DFT results

- clean Ru(0001) vs. a-Si3N4, σ(NH2) = 4.3 nm⁻², σ(NH) = 4.3 nm⁻², initial uptake of bis(2,4-dimethylpentadienyl)ruthenium with no inhibitor, gas-phase precursor at a pressure of 10 Pa: transition-state theory on optB88-vdW//r2SCAN+rVV10 (no better than guessing on published processes) (remark: r2SCAN+rVV10 missed its lab check on sticking probabilities; first steps on ideal surfaces, not a film's selectivity; one patch of a glass that a learned potential made; the slab has a lower form; this approach missed its lab check on selectivity; uptake on Ru(0001) may be too high) log10 of the uptake rate ratio of Ru(0001) to Si3N4 at 150 °C 10.4, log10 of the uptake rate ratio of Ru(0001) to Si3N4 at 250 °C 8.1, log10 of the uptake rate ratio of Ru(0001) to Si3N4 at 350 °C 6.8